Computed values

formula & symmetry & case & theory & remark & result \\
\hline
PdAu2Cu2Zn2 & C2/m & (001) surface, 18.8 Å film & GGA-PBEsol & - & density of states within about 0.2 eV of the Fermi energy 0.288 states/eV per atom \\
CuSbS$_{2}$ & C2/c & - & LDA & - & density of states within about 0.2 eV of the Fermi energy 0.211 states/eV per atom \\
MgScS2 & R-3m & - & HSE & - & density of states within about 0.2 eV of the Fermi energy 0.338 states/eV per atom; mean magnitude of the group velocity on the Fermi surface 5.709 10⁵ m/s \\
Rh$_{2}$PtIn & I4/mmm & - & GGA-PBEsol & - & density of states within about 0.2 eV of the Fermi energy 1.301 states/eV per atom; mean magnitude of the group velocity on the Fermi surface 2.156 10⁵ m/s; polycrystalline shear modulus in the Voigt-Reuss-Hill approximation 82.13 GPa; aggregate Young's modulus Y (VRH) 219.5 GPa; second-order elastic constant C$_{11}$ 304.0 GPa; second-order elastic constant C$_{12}$ 174.5 GPa \\
ZrNiZn$_{3}$ & P2$_{1}$/m & - & r²SCAN & - & density of states within about 0.2 eV of the Fermi energy 0.534 states/eV per atom \\
ScAgZn$_{2}$ & Fm$\bar{3}$m & (1 1 0)-oriented surface, 4.5 Å thick film & GGA-PBEsol & - & density of states within about 0.2 eV of the Fermi energy 0.625 states/eV per atom \\
SrRuIrSi2 & I-4m2 & - & r²SCAN+SOC & - & density of states within about 0.2 eV of the Fermi energy 0.427 states/eV per atom \\
AuSnAs & P3m1 & (11$\bar{2}$0)-oriented surface, 7.8 Å thick film & GGA-PBEsol & - & density of states within about 0.2 eV of the Fermi energy 0.458 states/eV per atom \\
Nb$_{5}$V & C2/m & (1 0 0)-oriented surface, 9.7 Å thick film & GGA-PBEsol & - & density of states within about 0.2 eV of the Fermi energy 1.177 states/eV per atom \\
ScZr$_{2}$Fe & - & slab model of the (001) surface, around 8 Å in thickness, indices relative to the ordered structure's axes, outermost Fe exchanged for Co & GGA-PBEsol & - & density of states within about 0.2 eV of the Fermi energy 1.353 states/eV per atom; near-E$_{F}$ spin polarization -1.44 %; max. atomic spin moment m$_{s}$ 0.447 μ_B \\
CaVGe3 & P63/mmc & (10-10) surface, 15.9 Å film & r²SCAN & - & density of states within about 0.2 eV of the Fermi energy 0.312 states/eV per atom \\
SrZn$_{2}$In & R3m & (11$\bar{2}$0)-oriented surface, 8.8 Å thick film & vdW-DF3-opt1 & doubtful & density of states within about 0.2 eV of the Fermi energy 0.607 states/eV per atom \\